First-principles data

Crystal, Space group, Method, Remark, Energy relative to the Fd-3m structure [meV/atom]
MgAl2O4, Imma, SCAN, doubtful: it includes the strain energy of another functional's geometry, 37.26
orthorhombic Cu2In, Cmcm, PBEsol+D3, doubtful: it includes the strain energy of another functional's geometry, 36.30
Mg2SiO4, I-42d, PET-MAD-S 1.6 (machine-learned potential), -, -3.36
trigonal Ti2C, R-3m, WC, doubtful: it includes the strain energy of another functional's geometry, 10.60
orthorhombic Mg2SnO4, Pbam, hybrid DFT (HSE06), doubtful: it includes the strain energy of another functional's geometry, 8.92
inverse spinel Mg2TiO4, Imma, DFT (r2SCAN), -, 21.41